the reaction Ni(iPr-amd)2* → Ni(iPr-amd)* + iPr-amd* on Ni/Si-terminated NiSi(111) precovered with 1.3 N(CH3)2 per nm², 1.54 nm² cell, iPr-amd: N,N'-diisopropylacetamidinate
functional: harmonic transition-state theory on r2SCAN+rVV10//rev-vdW-DF2
remark: the same calculation in rev-vdW-DF2 missed its lab check on clean surfaces' barriers; the layer rearranges into a higher form than its reference, and a lower one may exist; the surface itself rearranges; DFT didn't follow the whole path; may be too fast, as any rise to the separated fragments isn't counted
log10 of the forward rate constant in s⁻¹ at 200 °C: 4.8
log10 of the forward rate constant in s⁻¹ at 300 °C: 6.1
log10 of the forward rate constant in s⁻¹ at 400 °C: 7.0

Al4Sb3As [P-43m], W interstitial, atomically ordered alloy
functional: G0W0 from r2SCAN + r2SCAN+rVV10 relaxation energies
remark: a lower state may be missing; spin-orbit coupling matters here, and is left out; less sure for a partly filled d or f shell; not converged with the cell's size; not checked against measurements
donor level (0/+) above Ev: 0.85 eV

oxidised Hf nitride surface cluster HfF3-NHHf(OH)3, first transition state of aqueous Hf-N bond cleavage by HF, 3 further explicit waters, etchant at 1 mol/L, a path on which the metal first binds the new group; at this point: Hf-F forms
functional: B3LYP-D4/C-PCM
interatomic distance r(Hf-N) for the bond to the departing group: 2.281 Å
absolute value of the imaginary frequency: 104 1/cm
incipient Hf–F bond length: 3.189 Å
forming bond–leaving group bond angle: 89 degrees

non-crystalline GeS2, one triplet O2 molecule, diffusion bottleneck in a single cell, its center 2.42 Å from the closest atom of the guest-free glass, closest contact d(O–S) = 2.88 Å
functional: r2SCAN+rVV10
remark: a learned potential made the glass; the search can miss sites where the gas takes an electron or reacts; one of the path's saddles is unconfirmed, so the barrier may be too low
site-to-site jump distance across the barrier: 4.9 Å
net displacement of the most displaced host atom in the barrier-crossing event: 0.6 Å
saddle-point energy of that single hop relative to its higher-energy endpoint (lower-precision settings): 0.07 eV
energy barrier for that single jump from its lower-energy side at coarser settings: 0.47 eV

a-Ga-Zn-O (cation ratio Ga:Zn = 1:2), O atom (bonded to 4 Zn; 2.46 Å from the defect) at an O vacancy (charge 0; the missing O was bonded to 1 Ga and 2 Zn; nearest metals Zn at 1.3 Å, Ga at 1.6 Å, Zn at 2.2 Å, Zn at 3.4 Å and Ga at 3.4 Å)
functional: r2SCAN
remark: not checked against measurements; a learned potential made the glass; with the core hole its sign may differ
initial-state O 1s core-level binding energy shift relative to the O average in the defect-free film: -0.38 eV
initial-state O 1s core-level shift (CLS) from the same atom's binding energy in the pristine structure: 0.41 eV

α-cristobalite SiO2(101) slab with single (Q3) silanols at a coverage of 4.9 nm⁻², Si atom (in a molecule with no bond to the surface; bonded to O and 3 C) of intact adsorbed SiMe3(OH), θ = 0.61 nm⁻²
functional: PBEsol ΔSCF on r2SCAN+rVV10 geometries
remark: its lab check passed, but had no case like this
Si 2p3/2 BE (vs. E_vac of the adsorbate-free surface, one-point calibration to experiment): 106.58 eV
XPS chemical shift of Si 2p3/2 from the substrate component: -1.83 eV

polar Pca2₁ phase of HfO2 with 6.25 cat.% Mg and 6.25 cat.% Mo, zero pressure, one Hf28Mg2Mo2O64 SQS
functional: r2SCAN+rVV10
⟨Z*⟩ of Mg: 2.36 e
⟨Z*⟩ of Hf: 5.24 e
⟨Z*⟩ of Mo: 6.25 e
⟨Z*⟩ of O: -2.56 e

Ti–O bond-breaking reaction between HF2⁻ and TiF3-OSi(OH)3 (titanium silicate in the cluster approximation) under aqueous conditions, 3 additional explicit H₂O, etchant at 1 mol L⁻¹, path starting with binding of the new group at the metal center
functional: LC-ωPBE-D3(BJ)/SMD//B3LYP-D4
remark: this method missed its lab check; the change with temperature is unreliable; the metal has fewer neighbors than in many solids, so may react far more easily than its film; the metal may hold too few waters; ωB97M-V's barriers on metals are below measured ones; forms with a further bridge, which can be much lower, were left out
common logarithm of the transition-state theory (TST) rate per bond per second in 1 molar etchant at 80 °C: 7.7

adsorbate-free Ge(100) with buckled Ge-Ge dimers in a p(2×2) arrangement, C atom (in C2H6N; bonded to 3 H and N; one of 2 alike) of the adsorbed product of the step Hf(NMe2)3* → Hf(NMe2)2* + NMe2* (earlier: Hf(NMe2)4 dissociates at its bond to NMe2), θ = 0.78 nm⁻²
functional: HSE06 ΔSCF on r2SCAN+rVV10 geometries
remark: its lab check passed, but had no case like this; the product may have lower forms
C 1s BE (vs. E_vac of the adsorbate-free surface, one-point calibration to experiment): 290.11 eV

Nb (niobium metal), In–vacancy pair moving on the Nb sublattice, path: the lowest for long-range travel
functional: PBEsol
remark: a rival form or path lies close; this method missed its lab check
migration volume (positive if pressure raises the barrier): 0.1 Å³

a-La2O3/a-SiO2 interface with a nearby oxygen vacancy, 0.8 Å deep in the a-La2O3 layer measured from interface 2, bonded to 3 La and 1 Si
functional: HSE06
remark: one site in one model
total spin magnetization in charge state 0: 0.00 Bohr magnetons
shortest Si-La internuclear distance across the vacancy with the defect in charge state 0: 3.25 Å

GaN (gallium(III) nitride), W interstitial, charge +1, spin 1/2, about Cs symmetry, nucleus: Ga with 2 N at 1.87 to 1.89 Å and 1 W at 2.34 Å, 2.34 Å from the atom with the most spin, mean of 2 alike
functional: DD-PBE0 on HSE06 geometries
CQ(⁶⁹Ga): 99.3 MHz
net spin within the atom's Voronoi cell: 0.045 electrons